{"compound": "ZrSnO4", "space_group": "Cmmm, orthorhombic", "system": "temperature: 300", "method": "Boltzmann equation in the hybrid HSE06", "direction-averaged lattice thermal conductivity κ_lat at 300 K from the HSE06 phonon BTE [W/(m·K)]": 30.16, "lowest directional lattice thermal conductivity at 300 K from the Boltzmann transport equation with HSE06 [W/(m·K)]": 24.22, "ratio of κL along the most conductive direction to that along the least conductive at 300 K (Boltzmann transport, HSE06)": 1.68, "HSE06-BTE average phonon linewidth normalized by frequency at 300 K [%]": 1.27, "off-diagonal share of the lattice thermal conductivity at 300 K in an HSE06 BTE calculation [%]": 1.00}
{"compound": "Y2O2S", "space_group": "Immm, orthorhombic", "method": "r²SCAN", "total magnetic moment per atom [μ_B/atom]": 0.0}
{"compound": "NiP2", "space_group": "Pnnm, orthorhombic", "method": "PBEsol", "total magnetic moment per atom [μ_B/atom]": 0.0}
{"compound": "CdNiO3", "space_group": "R-3, rhombohedral", "method": "r2SCAN+U", "E_form [eV per atom]": -1.0}
{"compound": "half-Heusler LiMgP (3 3 1) surface", "method": "r2SCAN+rVV10", "E_surf [J/m²]": 0.9}
{"compound": "RaGeO3", "space_group": "P2_12_12_1, orthorhombic", "method": "DD-r2SCANH with spin-orbit coupling", "difference between the lowest direct and fundamental band gaps (E_dir − Eg) in DD-r2SCANH [eV]": 0.02}
{"compound": "KOCN", "space_group": "R3m, rhombohedral", "method": "r²SCAN", "modulus of elasticity in shear [GPa]": 3, "modulus of elasticity in tension [GPa]": 10}
{"compound": "K3V5O14", "space_group": "P-1", "method": "r2SCAN+rVV10", "bulk modulus K [GPa]": 21}